Calculated properties

[DFT (r2SCAN)] tetragonal Hf3Mn2Cu in P4/mmm: magnitude of m_s(Mn) with SOC = 3.37 μ_B, net μ_spin (SOC) = 4.46 μB per formula unit
[DFT (r2SCAN)] tetragonal La2NiPt4Sb3 in P-4m2: closest Ni–Pt contact distance = 2.58 Å, closest Pt–Sb contact distance = 2.58 Å, closest La–Sb contact distance = 3.45 Å
[DFT (r2SCAN)] orthorhombic Ba3InGaGe2 in Imm2: formation enthalpy = -0.66 eV per atom
[r2SCAN shifted to the HSE06 gap with spin–orbit coupling] trigonal KPaPd2Sb2 in P-3m1: calculated absorption onset energy minus bandgap = 0.15 eV, absorption threshold for vertical transitions at α = 10 μm⁻¹ = 0.92 eV, α_dir(589 nm) = 39 per μm, theoretical maximum power conversion efficiency of a 0.5 μm thick solar cell from direct absorption = 17.0 %
[DFT (r2SCAN)] YRhGe3 in P2/m: interband part of Im ε(ω) at a photon energy of 0.5 eV = 41, interband part of Im ε(ω) at a photon energy of 0.75 eV = 36, interband part of Im ε(ω) at a photon energy of 1 eV = 22, interband part of Im ε(ω) at a photon energy of 1.25 eV = 17, interband part of Im ε(ω) at a photon energy of 1.5 eV = 15, interband part of Im ε(ω) at a photon energy of 2 eV = 15
[r2SCAN+rVV10] monoclinic TlSbCl4 in P21/c: V_zz(Tl) = 5.52 ×10²¹ V/m², η_Q(Tl) = 0.80, V_zz(Sb) = -21.1 ×10²¹ V/m², η_Q(Sb) = 0.13, magnitude of e²qQ/h at the Sb site = 277 MHz, max. NQR freq. (Sb) = 82.7 MHz
[DFT (r2SCAN)] orthorhombic PtTe in Cmcm: product of resistivity and electron mean free path along the least favourable axis = 51.4 ×10⁻¹⁶ Ω m²
[DFT (r2SCAN)] tetragonal Ti2Pd2Cu2GaAl in P-4m2: spectral position of the reflectivity minimum = 500 nm, dip reflectivity R_dip = 39 %
[DFT (r2SCAN)] Mg7Rh3 in C2/m: interband part of Im ε(ω) at a photon energy of 3 eV = 12, interband part of Im ε(ω) at a photon energy of 5 eV = 3.9
[r2SCAN+rVV10] triclinic C26H32Cl2N4NiO2 in P-1: saturation magnetic polarisation J_s = 0.039 T
[DFT (r2SCAN)] NaRu(CO3)2 in R-3: Curie–Weiss temperature = -30 K
[r2SCAN+rVV10] tetragonal SrEu2AsCl3 in P4/mmm: magnetic moment per atom = 2.00 μB/atom
[r2SCAN+rVV10 shifted to the HSE06 gap] monoclinic BaYAuTe3 in P21/m: n_∞ = 2.92, high-frequency dielectric constant = 8.50, refractive index at a wavelength of 589 nm = 3.36, long-wavelength Δn = 0.116, double refraction for 589 nm light = 0.157, absorption threshold for vertical transitions at α = 1 μm⁻¹ = 1.49 eV
[DFT (r2SCAN)] hexagonal Zr7Ru3 in P63mc: volume = 20.6 Å^3/atom
[DFT (r2SCAN)] orthorhombic Ba3Au4In4 in Immm: K_0 = 50 GPa
[DFT (r2SCAN)] Hf2CoB2 in P4/mbm: magnetic moment on the cobalt atom = 1.50 μ_B